Simulation summary

DFT-PBEsol gives a neutral Ge-site vacancy (V_{Ge}) (site 4 of 12) in Ge₆C (R3m) (42 atoms per supercell) a DOS near EF (about ±0.4 eV) of 0.203 states/eV per atom. rMS-RPBEl predicts that TiZr₂HfN₄ (P3m1) has a DOS near EF (about ±0.4 eV) of 0.283 states/eV per atom. r2SCAN+SOC predicts that a neutral Y-site vacancy (V_{Y}) (site 1 of 2) in BiSn₅Y₈ (I4̄) (28-atom supercell, referenced to the pure elements) (remark: doubtful: it includes the strain energy of another functional's geometry) has an E_form of 2.1 eV. DFT-PBEsol gives Si substituting for O in BaWO4 (C2/c) (1 in 16) (remark: doubtful: the cells may differ in a second way, such as a distortion that only some of them made, so their differences needn't come from the stated change) a net μ_spin per cell of 2 Bohr magnetons and a largest on-site spin moment of 0.527 Bohr magnetons.